Task: estimate the DD-r2SCANH with spin-orbit coupling result for BaBi2Ta2O9 (I4/mmm).
Answer: calculated band-gap energy 3.54 eV

Q: What does r2SCAN, from the optical spectrum give for Co2ZnSi (P4/mmm)?
A: The free-carrier plasma energy is 4.29 eV.

Q: What does r2SCAN+rVV10 give for Sn3S4 (C2/m)?
A: The mean atomic volume is 24.2 Å^3/atom.

Task: estimate the Eliashberg theory (on r2SCAN's linear response, with PBEsol's spin-orbit correction) result for HfTe3 (P21/m).
Answer: λ⟨ω²⟩ (r2SCAN, with any SOC correction) 89 meV² and ω_log (r2SCAN, with any SOC correction) 9.9 meV

Task: estimate the r2SCAN+rVV10 result for Cs2Te3 (Cmc21).
Answer: calculated V(dE_g/dV) -0.03 eV and hydrostatic pressure coefficient of E_g 1.9 meV per GPa

Q: What does DFT-r2SCAN give for LaWO4Cl (Pnma)?
A: The density is 6.26 g/cm3, the decomposition energy ΔE_d (compound minus competing phases) is 11 meV/atom and the E_coh per atom is 6.39 eV per atom.

Q: What does r2SCAN+U give for Sc7V9O24 (P1)?
A: The G is 84 GPa and the Young's modulus of elasticity is 222 GPa.

Q: What does DFT-r2SCAN give for Ag6CdGa (P4/mmm)?
A: The compression modulus is 97 GPa.

Task: estimate the DFT-r2SCAN result for Ti3Si4 (Cmcm).
Answer: G 85 GPa and Young's modulus of elasticity 212 GPa

Q: What does derived from AMSET without the carriers' screening of phonons (r2SCAN's bands fitted to HSE06's, with spin-orbit coupling), and from the phonons' Boltzmann equation (r2SCAN) give for AgZn2GaSe4 (I-42m)?
A: The peak p-type ZT at 600 K with the lattice thermal conductivity scaled from 300 K is 0.39.

Q: What does DFT-r2SCAN give for a (20-1) slab of Fe7Ni3 (C2/m)?
A: The work function Φ is 4.41 eV.

Task: estimate the vdW-DF-cx result for LiCaAs (Pnma).
Answer: heat of formation -1.11 eV per atom